With PBEsol on rescaled r2SCAN geometries, we obtain for a free-standing (0001) slab, 1.71 nm thick, of hexagonal Ru (ruthenium) (P6_3/mmc, #194) (8 atomic layers) (remark: not checked against measurements) a per-atom excess energy E_exc vs. bulk (0 K) of 0.298 eV/atom and an excess energy normalized by the nominal surface area at 0 K of 3.04 J/m². Calculations on a freestanding [110]-oriented nanowire, 1.98 nm in diameter, of cubic Al (aluminum) (Fm-3m, #225) (55 atoms per repeat) with RPBE on rescaled r2SCAN geometries (remark: not checked against measurements) yield a per-atom excess energy E_exc vs. bulk (0 K) of 0.178 eV/atom and an excess energy normalized by the nominal surface area at 0 K of 0.86 J/m². Calculations on a free-standing (111) slab, 0.66 nm thick, of cubic ZrN (zirconium nitride) (Fm-3m, #225) (5 atomic layers, both faces Zr-terminated) with PBEsol on rescaled r2SCAN geometries (remark: not checked against measurements) yield an E − E_bulk per atom (0 K, μ of excess atoms set to that of metallic Zr) of 0.457 eV/atom and an E_excess/A_nominal at 0 K (surplus atoms vs. metallic Zr) of 2.04 J/m². Calculations on a free-standing 0.43 nm diameter [110] nanowire of TaAs (I41md) (4 atoms per repeat, as Ta2As2) with PBEsol on rescaled r2SCAN geometries (remark: not checked against measurements) yield a per-atom excess energy E_exc vs. bulk (0 K) of 1.990 eV/atom and an excess energy normalized by the nominal surface area at 0 K of 1.98 J/m². Calculations on a free-standing (100) slab, 1.46 nm thick, of cubic PtAl (P2_13, #198) (12 atomic layers, both faces Al/Pt-terminated and cut 0.92 Å above the next Al/Pt layer) with r²SCAN (remark: not checked against measurements) yield a per-atom excess energy E_exc vs. bulk (0 K) of 0.192 eV/atom and an excess energy normalized by the nominal surface area at 0 K of 1.55 J/m². With RPBE on rescaled r2SCAN geometries, we obtain for a freestanding [111]-oriented nanowire, 0.86 nm in diameter, of cubic Mo (molybdenum) (Im-3m, #229) (10 atoms per repeat) (remark: not checked against measurements) a per-atom excess energy E_exc vs. bulk (0 K) of 1.325 eV/atom and an excess energy normalized by the nominal surface area at 0 K of 2.86 J/m². With PBEsol on rescaled r2SCAN geometries, we obtain for a free-standing (0001) slab, 4.12 nm thick, of hexagonal WC (tungsten carbide) (P-6m2, #187) (29 atomic layers, both faces W-terminated) (remark: not checked against measurements) an E − E_bulk per atom (0 K, μ of excess atoms set to that of metallic W) of 0.114 eV/atom and an E_excess/A_nominal at 0 K (surplus atoms vs. metallic W) of 3.63 J/m². With PBEsol on rescaled r2SCAN geometries, we obtain for a free-standing 1.98 nm thick (111) film of TiSi2 (Fddd) (with a the shortest axis and c the longest, 32 atomic layers, both faces Si-terminated and cut 0.28 Å above the next Si layer) (remark: not checked against measurements; partly reconstructed from the ideal cut) an excess energy with respect to bulk at 0 K with diamond-cubic silicon as the reference for surplus atoms of 0.177 eV/atom and an excess energy per unit nominal surface area at 0 K with diamond-structure silicon as the reference for surplus atoms of 2.03 J/m². Calculations on a free-standing 0.21 nm thick (110) film of RuAl (Pm-3m) (1 atomic layer) with r²SCAN (remark: not checked against measurements; magnetic here, unlike the bulk, perhaps spuriously) yield a per-atom excess energy E_exc vs. bulk (0 K) of 1.817 eV/atom and an excess energy normalized by the nominal surface area at 0 K of 2.31 J/m². With r²SCAN, we obtain for a free-standing (111) slab, 0.71 nm thick, of cubic Al3Sc (scandium trialuminide) (Pm-3m, #221) (3 atomic layers) (remark: not checked against measurements) a per-atom excess energy E_exc vs. bulk (0 K) of 0.416 eV/atom and an excess energy normalized by the nominal surface area at 0 K of 1.38 J/m². With PBEsol on rescaled r2SCAN geometries, we obtain for a freestanding [110]-oriented nanowire, 0.98 nm in diameter, of cubic IrAl (Pm-3m, #221) (24 atoms per repeat, as Al12Ir12) (remark: not checked against measurements) a per-atom excess energy E_exc vs. bulk (0 K) of 0.954 eV/atom and an excess energy normalized by the nominal surface area at 0 K of 2.81 J/m². Calculations on a free-standing 0.84 nm thick (100) film of PtSi (Pnma) (12 atomic layers, both faces Si-terminated and cut 0.96 Å above the next Pt layer) with RPBE on rescaled r2SCAN geometries (remark: not checked against measurements) yield a per-atom excess energy E_exc vs. bulk (0 K) of 0.291 eV/atom and an excess energy normalized by the nominal surface area at 0 K of 1.27 J/m².